Calculations on rhombohedral TlGaP2 (thallium gallium phosphide) (No. 160) (at the lattice parameters of TlInP2) with GGA-PBEsol yield an average nearest-neighbor distance of 2.500 Å and an average distance from the Ga site to its 4 nearest neighbors of 2.509 Å.
Calculations on orthorhombic SrCr2P2O10 (No. 70) with r²SCAN yield a highest spin magnetic moment among all atomic sites of 2.420 Bohr magnetons.
With HSE, we obtain for a 2D slab of tungsten disulphide (uniaxial strain ε_xx = -0.5%, x ∥ shortest lattice vector) a computed E_g (direct) of 2.326 eV.
Calculations on orthorhombic B7N2P3As2 (No. 44) with SCAN yield a harmonic average of the effective mass of holes over crystal directions of 0.300 m_0.
With GW (G0W0@PBE), we obtain for α-BeCl2 (Ibam) (+2% biaxial strain in the (100) plane, other dimensions held) a computed E_g (direct) of 9.352 eV.
With GGA-PBEsol, we obtain for trigonal FeCoPd intermetallic (No. 156) a net magnetic moment μ of 1.56 μB per atom.
Calculations on orthorhombic vanadium(III) oxide chloride (No. 59) (biaxially strained by -2.4% in the (001) plane, cell otherwise fixed) with LAK yield a net magnetic moment μ of 0.67 μB per atom.
With SevenNet-0 (machine-learned potential), we obtain for a 2D slab of WSSe (isotropic in-plane strain of -1%) an E(ε) − E(0) of 2.915 meV atom⁻¹ and a mean normal membrane stress (tension positive) of -1.567 N/m.
With rev-vdW-DF2, we obtain for TaMo (Cmmm) an average volume per atom of 16.7 Å³/atom.
With PET-MAD-S 1.6 (machine-learned potential), we obtain for rhombohedral ordered PbS0.75Se0.25 (No. 166) (uniaxial strain ε = -1.6% along [0001]) a frequency of the lowest Γ-point optical mode (negative values denote imaginary frequencies) of 34.44 1/cm.
With GGA-PBEsol, we obtain for rhombohedral NiBi2HfO6 (nickel bismuth hafnium oxide) (No. 146) an average volume per atom of 13.0 Å³/atom.
With GGA-PBEsol, we obtain for trigonal TiSiC2 (No. 156) a harmonic average of the effective mass of holes over crystal directions of 0.334 m_0, an isotropic shear modulus μ (Hill approximation) of 77.91 GPa, an E_Hill of 204.3 GPa, an elastic stiffness coefficient c11 of 346.0 GPa and an elastic stiffness coefficient c12 of 131.2 GPa.
With GGA-PBEsol, we obtain for half-Heusler NbFeBi an electron effective mass m* of 0.33 m_0.
Calculations on a 2D slab of W2MoTe2SSe3 with SCAN (remark: doubtful) yield a CBM depth below vacuum of 3.67 eV.
With vdW-DF-cx, we obtain for LaFeSi (P4/nmm) (-4.5% uniaxial strain along [001]) a frequency of the lowest Γ-point optical mode (negative values denote imaginary frequencies) of 102.5 1/cm.
Calculations on tetragonal Ga2AlP2As (No. 119) with GGA-PBEsol yield a bulk modulus of 80 GPa.
With LDA, we obtain for wurtzite zinc(II) oxide (uniaxial strain ε = +2% along [1-100]) a computed band gap E_g of 0.77 eV. As measured, unstrained ZnO (wurtzite, P63mc) has a band gap of 3.2 eV.
With PET-OMat-S (machine-learned potential), we obtain for HfMo2N3 (C2/m) (remark: without LO-TO splitting) a highest-frequency Γ mode without LO–TO splitting of 571 1/cm.
Calculations on MnFe2 (Cmmm) (+1.5% biaxial strain in the (001) plane, other dimensions held) with revPBE yield a density of states within about 0.2 eV of the Fermi energy of 1.080 states/eV per atom, a spin polarisation near the Fermi level of 53.28 % and a highest spin magnetic moment among all atomic sites of 2.387 Bohr magnetons.
With LDA, we obtain for monoclinic ScTaCl8 (scandium tantalum chloride) (No. 3) (biaxially strained by -1% in the (001) plane) (remark: doubtful: it includes the strain energy of another functional's geometry) an E(ε) − E(0) of -3.278 meV atom⁻¹.
With GGA-PBE, we obtain for hexagonal ZrCr6Si6 (zirconium chromium silicide) (No. 191) a net magnetic moment μ of 0.00 μB per atom.
With PET-MAD-S 1.6 (machine-learned potential), we obtain for tetragonal ordered Ga0.4Al0.6P (No. 119) (at a pressure of 1.5 GPa) an average volume per atom of 20.0 Å³/atom.
Calculations on trigonal Li5AgCl6 (lithium silver chloride) (No. 164) with GGA-PBEsol yield an a-axis lattice constant of 3.615 Å, a unit-cell edge length c of 17.99 Å, a theoretical density of 2.898 g/cm^3, an average nearest-neighbor distance of 2.555 Å, a shortest Cl–neighbor distance in the first coordination shell of 2.535 Å and a d_max from Cl to its first coordination shell of 2.718 Å.
Calculations on rhombohedral VNi2AlO6 (vanadium nickel aluminum oxide) (No. 146) with GGA-PBE yield a net magnetic moment μ of 0.40 μB per atom.
Calculations on TeMoO6 (Cmmm) with PET-MAD-S 1.6 (machine-learned potential) yield an average volume per atom of 14.7 Å³/atom.
Calculations on 2H-gallium(III) phosphide (uniaxially strained by +2.4% along [11-20], zero transverse strain) with LDA yield an electron effective mass m* of 0.17 m_0. As measured, GaP (F-43m) has an electron mass of 0.25 m_e (n-type, cyclotron mass, B along [100], pulsed-field cyclotron resonance).
With PET-OMat-S (machine-learned potential), we obtain for monoclinic HfGeSi4N8 (No. 6) an average volume per atom of 12.0 Å³/atom.
Calculations on AsPN2Cl4 (Cm) with PBE+D3(BJ) yield a shortest As–neighbor distance in the first coordination shell of 1.744 Å and a d_max from As to its first coordination shell of 1.753 Å.
Calculations on tetragonal NbCrC (niobium chromium carbide) (No. 129) with r²SCAN yield a density of states within about 0.2 eV of the Fermi energy of 0.535 states/eV per atom.
With GGA-PBE, we obtain for orthorhombic In6P5As (No. 21) (biaxially strained by -0.8% in the (001) plane) (remark: without LO-TO splitting) a highest-frequency Γ mode without LO–TO splitting of 318 1/cm.
With GGA-PBEsol, we obtain for orthorhombic LiAlHf2O6 (lithium aluminum hafnium oxide) (No. 25) a computed E_g (direct) of 2.631 eV.
Calculations on orthorhombic VW3Ge4Si4 (No. 44) with GGA-PBE yield a density of states within about 0.4 eV of the Fermi energy of 0.288 states/eV per atom.